Calculated properties

We ran r2SCAN on a (310)-oriented surface of Ti4LiN4 (I4/m) and found that its specific surface energy is 1.45 J m⁻².
When hydrogen at an interstitial site (H(i)) in HZO (P21/c) is calculated with r2SCAN (remark: may include the filling of a band), the E_bind (single H interstitial) is -2.29 eV.
We ran r2SCAN on the (110) surface of Ni3Si (I-4) (no spin) and found that its electron work function is 4.98 eV.
We ran r2SCAN on a (121)-oriented surface of NiNb2Si2 (Immm) (remark: on (121), next to Nb and Ni) and found that its r2SCAN H2* dissociation barrier is 0.06 eV and its DFT-r2SCAN transition-state energy for bond cleavage in H2 is -0.43 eV.
We ran the study of doping limits (r2SCAN, against HSE06's band edges) on NaAsTeO6 (P-31c) and found that its p-type dopability limit above the valence band edge is 2.16 eV.
We ran HSE06 on SnZn2GeN4 (Pmn21) and found that its mean atomic volume is 12.3 Å^3/atom.
When HgBeSi2N4 (I-4) is calculated with TASK, the calculated smallest vertical gap minus fundamental gap at the TASK level is 0.63 eV.
We ran r2SCAN+rVV10 on a (010)-oriented surface of Sn3K4Se8 (Ccce) and found that its specific surface energy is 0.34 J m⁻².
When Cr2Cu5O10 (P-1) is calculated with r2SCAN+U, the calculated bandgap is 0.56 eV.
When the (110) surface of SmAg4Cd2 (I4/mmm) is calculated with RPA, on RPBE's structures, the CO adsorption energy E_ads calculated within the random-phase approximation (RPA) is -0.57 eV.
When Ag16Cd7Ge8MoTe8Se24 (Cm) is calculated with r2SCAN+rVV10 (remark: the magnetic order is undecided), the net magnetic moment μ is 0.00 μB per atom.
We ran r2SCAN on InCuTi (Cmcm) and found that its crystal elongation from the Wulff construction is 1.1, its ECS flatness is 1.11, its weighted surface energy of the Wulff shape is 1.33 J m⁻², its 5 nm particle formation energy is 0.008 eV/atom and its Wulff shape sphericity Ψ is 0.92.
We ran r2SCAN+rVV10 on AgCu4Er (F-43m) and found that its mean atomic volume is 14.3 Å^3/atom.
When a (100)-oriented surface of CrHf5Sb2 (I4/mcm) is calculated with r2SCAN, the electron work function is 4.10 eV.
We ran r2SCAN on ReHg3Mg8S12 (P1) and found that its net magnetic moment μ is 0.00 μB per atom.
We ran r2SCAN on the (33-1) surface of ZnBe2Se3 (Cc) and found that its specific surface energy is 0.50 J m⁻².